According to hybrid DFT (HSE06), a complex of a gallium monovacancy and a manganese substitutional on gallium in wurtzite gallium mononitride (μ_tot(q = +2) = 1 μB, μ_tot(q = +1) = 2 μB) (remark: the spin is unsure; may be a broken-symmetry spin state) has a mass-weighted displacement ΔQ between charge states +2 and +1 of 1.98 amu^½ Å and a peak atomic displacement for the +2/+1 charge-state pair of 0.19 Å.
At the rev-vdW-DF2 level, IrF₂ adsorbed on the Al/Ir-terminated IrAl(110) surface shows a minimum Ir-Ir bond length between adsorbate and surface of 2.60 Å, a minimum bond length from adsorbed-species iridium to surface aluminum of 2.87 Å, a minimum bond length from adsorbed-species fluorine to surface aluminum of 1.85 Å and an Ir-F bond length of the adsorbed species of 2.02 Å.
According to DFT (PBEsol), one Mo adatom on strained Rh(111) (εxx = εyy = +3%) has a shortest adatom–Rh bond length at the saddle point of the hop with the lowest activation energy of 2.21 Å, an adatom z coordinate at the saddle point of the easiest hop, with the clean surface's topmost atom at z = 0 of 1.49 Å, a net atomic charge from Bader analysis at the saddle of the easiest hop of 0.70 e and a size of the adatom's Hirshfeld spin moment at the activated state of the easiest hop of 0.00 Bohr magnetons.
According to hybrid DFT (HSE06), a niobium substitutional on carbon in zincblende carborundum (q = +3, Nb displaced from the lattice site on relaxation, similar to a vacancy–interstitial complex) has a Nb–C distance for the 3 nearest C atoms among the neighbors of Nb and of its initial site of 2.12 Å, a Nb–C stretching force constant for the 3 nearest C atoms among the neighbors of Nb and of its initial site of 11.3 eV/Å², a Nb–Si distance for the 3 nearest Si atoms among the neighbors of Nb and of its initial site of 2.32 Å, a Nb–Si stretching force constant for the 3 nearest Si atoms among the neighbors of Nb and of its initial site of 18.4 eV/Å², a 4th shortest Nb···Si contact distance among Si atoms adjacent to Nb or to its initial position of 3.12 Å and a Nb–Si bond-stretching force constant (4th closest Si atom among the neighbours of Nb and of its original site) of 0.1 eV/Å².
At the binary-encounter-Bethe (BEB) theory on Hartree-Fock orbitals with an ωB97M-V threshold level, gaseous MoO2Cl(OEt) (name: chloro(ethoxo)dioxomolybdenum) (remark: not checked against measurements; Hartree-Fock's electronic state may differ from DFT's) shows an electron-impact ionization rate constant (Maxwellian EEDF, Te = 2 eV) of 1.1e-16 m³/s, an electron-impact ionization rate constant (Maxwellian EEDF, Te = 3 eV) of 1.4e-15 m³/s, an electron-impact ionization rate constant (Maxwellian EEDF, Te = 5 eV) of 1.2e-14 m³/s and an electron-impact ionization rate constant (Maxwellian EEDF, Te = 10 eV) of 8e-14 m³/s.
At the optB88-vdW//rev-vdW-DF2 level, Ru(tmm)(CO)3 adsorbed on Ru(0001) precovered with 5.0 O per nm² (1.59 nm² cell, tmm: trimethylenemethane) (remark: the same calculation in rev-vdW-DF2 missed its lab check on clean surfaces) shows a chemisorption or physisorption energy (negative if bound) of -2.38 eV.
At the HSE06 on r2SCAN geometries level, an O atom (bonded to 2 Ga and 1 Zn; 3.35 Å from the defect) at interstitial H (charge -1; as H on metal; nearest metals Ga at 1.6 Å, Ga at 2.0 Å, Ga at 2.8 Å, Zn at 3.3 Å and In at 3.4 Å) in low-density amorphous InGaZnO₄ (4.75 g/cm³) (remark: such values missed their lab check; a learned potential made the glass; usually not the lowest form at this charge) shows a ¹⁷O C_Q of 5.91 MHz.
At the LC-ωPBE-D3(BJ)/SMD//B3LYP-D4 with no outer waters level, the aqueous conversion of [Fe(NO2)(H2O)5]²⁺ (pentagonal bipyramidal, sextet, ligand bound by 2 O) to [Fe(NO2)(H2O)4]²⁺ (octahedral, sextet, ligand bound by 2 O) (balanced by liquid water; ligand, in any protonation state: nitrite) (remark: not checked against measurements) shows a standard free energy change ΔG° at 25 °C of 11.4 kJ mol⁻¹.
According to PBEsol ΔSCF on r2SCAN geometries, a Ti atom (bonded to 5 N at 2.01 to 2.13 Å; in the electrode's outer plane) in a stack of (010)-oriented monoclinic ZrO₂ between two (001)-oriented TiN electrodes (remark: atoms' shifts narrowly missed their lab check; one small model of the interface; the stack has a lower, rebuilt form; the stack's own moments are left out) has a Ti 2p3/2 XPS peak position in binding energy (EF = 0, calibrated to one measured peak) of 455.47 eV, a shift in Ti 2p binding energy from its average over the electrode's interior titanium atoms of -0.09 eV, an initial-state Ti 2p binding-energy shift with respect to the average line position in the electrode interior of -0.11 eV and a Ti 2p BE shift due to final-state effects, relative to the mean BE inside the electrode of 0.02 eV.
At the B2GP-PLYP-D3(BJ)//ωB97X-D3(BJ) level, dissociative electron ionisation of an isolated SiFClI₂ molecule into SiFI₂⁺, atomic chlorine and 2 outgoing electrons (remark: not checked against measurements) shows a thermodynamic threshold (T = 0 K) of 11.96 eV.
At the optB88-vdW//rev-vdW-DF2 level, the reaction CCN* → CN* + C* on Ir(211) (remark: the same calculation in rev-vdW-DF2 missed its lab check) shows an ETS − EIS, with the adsorbed reactant as initial state of 1.00 eV.
According to HSE06-D3(BJ)//r2SCAN+rVV10, TiBr4 adsorbed on methylated amorphous SiO2 (a model of SiOCH), with 2.8 Si-CH3 and 1.4 OH per nm² (1.45 nm² cell) (remark: not checked against measurements; one patch of a glass that a learned potential made; the slab may have a lower form) has a molecular adsorption energy (negative if bound) of -0.76 eV.
At the scalar-relativistic LDA level, the isolated neutral Li–Zr diatomic system (ΔE = E_pair − ΣE_atom, lowest electronic state identified) (remark: not checked against measurements) shows an interaction energy at a separation of 1.4 Å of 4.503 eV, an interaction energy at a separation of 1.5 Å of 2.853 eV, an interaction energy at a separation of 1.6 Å of 1.817 eV, an interaction energy at a separation of 1.8 Å of 0.656 eV, an interaction energy at a separation of 2 Å of -0.367 eV and an interaction energy at a separation of 2.2 Å of -0.950 eV.
At the DFT (r2SCAN) level, an O atom (bonded to 1 In, 1 Ga and 2 Zn at 1.85 to 2.63 Å) in amorphous In-Ga-Zn-O (In:Ga:Zn = 2:2:1) (pristine, quenched model 4) (remark: such values missed their lab check; a learned potential made the glass) shows a ¹⁷O C_Q of -3.58 MHz and an EFG asymmetry parameter η of 0.80.
At the r2SCAN+rVV10 level, a C atom (bonded to H, C and N) of intact adsorbed pyridine on bare C54-TiSi2(001) (coverage 0.64 per nm²) (remark: the thin slab distorts; the surface is metastable, as it has a lower form) shows a bond length d(C-H) of 1.08 Å, a carbon–carbon bond length of 1.36 Å, a bond length d(C-N) of 1.40 Å and a height relative to the topmost heavy atom of the surface before adsorption of 2.6 Å.
According to r2SCAN + Boltzmann transport with a constant mean free path, MnP-type PdSi (space group Pnma) (r2SCAN structure, axes b < a < c) (remark: not checked against measurements) has an orbital contribution to the transverse MR ratio (3-axis avg., B·λ = 100 T·nm) of 1.4 %, an orbital contribution to the transverse MR ratio (3-axis avg., B·λ = 1000 T·nm) of 31 %, a relative resistivity change from orbital motion in a longitudinal magnetic field, averaged over three axes at Bℓ = 100 T nm of 0.51 % and a relative resistivity change from orbital motion in a longitudinal magnetic field, averaged over three axes at Bℓ = 1000 T nm of 11 %.
At the DFT (r2SCAN) level, a complex of substitutional boron and substitutional aluminum in diamond cubic elemental silicon (space group Fd3̄m) (minimum-energy configuration at every charge state) (remark: the pair may not be bound) shows a ΔV_rel (q = -2, EF = EV) of -13.0 Å^3, a V_rel (q = -2, EF = CBM) of -7.3 Å^3, a dE_f/dε_∥ ((001) biaxial strain, tension positive, charge state -2, EF = E_VBM) of 99 meV/%, a strain derivative of the defect formation energy for uniaxial stress along [110] (tensile strain positive), charge state -2, EF at the VBM, minimum over defect orientations of 44 meV/% and a maximum strain derivative of the defect formation energy over orientations, uniaxial tension along [110], charge state -2, Fermi level at the VBM of 49 meV/%.
According to RPBE//rev-vdW-DF2, the surface reaction BHOC(CH₃)(CHC(CH₃)(O))_ads → acac_ads + BH_ads on Mo(321) (acac: acetylacetonate) (remark: not checked against measurements) has an energy of reaction with all species adsorbed separately of -0.19 eV.
At the transition-state theory with Eckart tunneling on PBE0-D3(BJ)//ωB97X-D3(BJ) level, the bimolecular gas-phase exchange BCl₃ + SiH₃N(CH₃)₂ → BCl₂N(CH₃)₂ + SiH₃Cl (remark: not checked against measurements; overstated, as the saddle lies below the reactants) shows a log10 k at 100 °C (high-pressure limit, k in cm³ molecule⁻¹ s⁻¹) of -12.2, a log10 k at 200 °C (high-pressure limit, k in cm³ molecule⁻¹ s⁻¹) of -12.9, a log10 k at 300 °C (high-pressure limit, k in cm³ molecule⁻¹ s⁻¹) of -13.3 and a log10 k at 400 °C (high-pressure limit, k in cm³ molecule⁻¹ s⁻¹) of -13.6.
At the scalar-relativistic r2SCAN level, the isolated neutral Si–Sr diatomic system (lowest electronic state found, classical scattering, repulsive part of the potential, vs. center-of-mass energy) (remark: not checked against measurements) shows a MTCS at 100 eV of 3.98 Å², a MTCS at 300 eV of 2.25 Å², a MTCS at 1000 eV of 1.07 Å² and a MTCS at 3000 eV of 0.498 Å².
At the rev-vdW-DF2//PBE0-D3(BJ) level, the gas-phase reaction CH3NHCCH → CH3NCCH + H (remark: not checked against measurements) shows a molar reaction enthalpy at 298 K of 329.7 kJ mol⁻¹.
At the r2SCAN+rVV10 level, the monoclinic P21/c phase of HfO₂ with 6.25 cat.% Sn and an uncompensated O-vacancy site fraction of 1.56% (unstressed, disorder represented by a single Hf₃₀Sn₂O₆₃ quasirandom cell) (remark: not checked against measurements) shows a smallest pseudocubic lattice constant of 5.078 Å, a median of the three pseudocubic lattice parameters of 5.183 Å and a largest pseudocubic lattice parameter of 5.264 Å.
At the r2SCAN+rVV10 level, a shorted thin-film capacitor of wurtzite-structured GaN(0001) with N-terminated NbN(111) as top and bottom electrodes (MFM stack with abrupt interfaces, single-domain FE of 8 cation layers, rock-salt-phase NbN strained to the FE lattice) (remark: not checked against measurements) shows a bulk-normalized out-of-plane polarization at the film's midplane of 99 %.
According to hybrid DFT (HSE06), Nb on C's site in C (space group Fd-3m) (charge -1, 2 unpaired electrons) (remark: from a small supercell, whose images affect the defect strongly) has a diagonal element of the isotropic on-site force-constant matrix of Nb of 39.9 eV/Å².